HSE predicts that MnGa5 (space group No. 140) has a density of states within about 0.4 eV of the Fermi level of 0.357 states/eV per atom, a spin polarisation near the Fermi level of -39.32 % and a largest spin moment on one atom of 3.436 μB.
HSE12s gives MoPt4 (space group No. 12) a density of states within about 0.4 eV of the Fermi level of 0.668 states/eV per atom.
r2SCAN-L gives Lu3ScNb4Si4 (space group No. 107) a density of states within about 0.4 eV of the Fermi level of 0.738 states/eV per atom.
r2SCAN+rVV10 gives Si substituting for Ge (site 2 of 4) in Y3Mn2Ge7 (space group Cmmm) (14.3% Si) a density of states within about 0.4 eV of the Fermi level of 0.540 states/eV per atom.
r²SCAN predicts that TaVCo (space group P4/nbm) has a density of states within about 0.4 eV of the Fermi level of 1.021 states/eV per atom.
GGA-PBEsol gives a neutral Al vacancy defect in Ag7Al (space group No. 225) (32-atom supercell) a density of states within about 0.4 eV of the Fermi level of 0.273 states/eV per atom.
GGA-PBEsol predicts that substitutional Ge on the In site (next to 6 Cu and 6 In) in CuIn (space group No. 12) (1 out of 15) has a density of states within about 0.4 eV of the Fermi level of 0.260 states/eV per atom.
GGA-PBEsol predicts that O substituting for F (5-fold site) in CsAgF3 (space group I4/mcm) (16.7% O) has a density of states within about 0.4 eV of the Fermi level of 0.612 states/eV per atom.
r2SCAN+rVV10 predicts that a neutral N interstitial in Nb2VCN2 (space group P3m1) (48-atom cell) has a density of states within about 0.4 eV of the Fermi level of 0.394 states/eV per atom.
r²SCAN predicts that Sr2PdAg3Ga4 (space group No. 115) has a density of states within about 0.4 eV of the Fermi level of 0.473 states/eV per atom.
HSE predicts that the neutral Cu self-interstitial in CaCu2Zn9 (space group No. 191) (36-atom supercell) has a density of states within about 0.4 eV of the Fermi level of 0.203 states/eV per atom.
HSE gives a neutral W vacancy defect (next to 3 Mo, 3 Ta and 2 W) in Ta4W3Mo4 (space group No. 12) (44-atom supercell) a density of states within about 0.4 eV of the Fermi level of 0.515 states/eV per atom.
r²SCAN predicts that WPtCu (space group No. 129) has a density of states within about 0.4 eV of the Fermi level of 0.384 states/eV per atom.
GGA-PBEsol gives Lu3NiGa2InGe2 (space group Amm2) a density of states within about 0.4 eV of the Fermi level of 0.421 states/eV per atom and an energy of mixing from Lu3NiGa2Ge3 and Lu3NiGa2In3 in the P-62m structure of 8.293 meV/atom.
HSE gives NiCu6Al (space group P4/mmm) a density of states within about 0.4 eV of the Fermi level of 0.279 states/eV per atom.
optB88-vdW predicts that TaNbPdS6 (space group No. 8) has a density of states within about 0.4 eV of the Fermi level of 0.155 states/eV per atom.
LDA predicts that substitutional Ru on the Co site (site 3 of 4) in Ir3Co4 (space group No. 160) (25% Ru substitution) has a density of states within about 0.4 eV of the Fermi level of 1.272 states/eV per atom, a spin polarisation near the Fermi level of -15.16 %, a net spin moment of the cell of 4.12 μB and a largest spin moment on one atom of 1.448 μB.
r²SCAN gives Ni2B (space group I4/mmm) a density of states within about 0.4 eV of the Fermi level of 0.397 states/eV per atom.
r2SCAN+SOC gives Sb substituting for Ta (4-fold site) in Ta5Si3 (space group Fmmm) (1 in 20) a density of states within about 0.4 eV of the Fermi level of 0.378 states/eV per atom.
MS-PBEl gives substitutional W on the Ga site in L12 Fe3Ga (1 out of 8) a density of states within about 0.4 eV of the Fermi level of 0.562 states/eV per atom, a spin polarisation near the Fermi level of -42.34 %, a net spin moment of the cell of 54.16 μB and a largest spin moment on one atom of 2.381 μB.
HISS gives BaSr3Pd (space group Pm-3m) a density of states within about 0.4 eV of the Fermi level of 0.707 states/eV per atom, a shear modulus (Hill average) of 10.16 GPa, a Young's modulus (Hill average) of 25.56 GPa, an elastic constant C11 of 31.82 GPa, an elastic constant C12 of 10.45 GPa and an elastic constant C44 of 9.83 GPa.
GGA-PBEsol predicts that a neutral La vacancy defect (next to 3 Pd) in La8PtPd5 (space group No. 82) (28-atom supercell) has a density of states within about 0.4 eV of the Fermi level of 0.903 states/eV per atom.
optB86b-vdW predicts that a neutral Ba vacancy in BaRh2P2 (space group I4/mmm) (25-atom cell) has a density of states within about 0.4 eV of the Fermi level of 0.625 states/eV per atom.
HSE predicts that neutral interstitial O in Cs2PbPdCl6 (space group No. 225) (40-atom supercell) has a density of states within about 0.4 eV of the Fermi level of 0.270 states/eV per atom.